At the r2SCAN level, the S_O–Sn_Si complex in α-quartz SiO2 in #154 (ground-state structure at each charge state q) (remark: the supercell may bias an open shell's anisotropy; not checked against measurements) shows a strain derivative of the defect formation energy, dE_f/dε, for biaxial tension in the (001) plane, q = -1, EF at the VBM of -201 meV/%, a lowest slope of formation energy vs. tensile strain among defect orientations, uniaxial stress along [100], charge -1, Fermi level at the valence band maximum of -116 meV/% and a formation energy change per unit tensile strain under [100] uniaxial stress, highest value over orientations, q = -1, EF at the valence band maximum of -34 meV/%.